Calculated properties

[RPBE on r2SCAN geometries] NbN (P-6m2), calcium diffusion via vacancies, substitutional on the Nb site, paired with V_Nb (remark: not checked against measurements; a structure wasn't relaxed in its final electronic state; activation energies built on it missed their lab check): in-plane migration barrier, (001) plane = 2.93 eV, upper-bound activation energy for migration in three dimensions = 3.32 eV, energy of the highest solute–vacancy exchange transition state above the lowest-energy solute–vacancy pair = 1.00 eV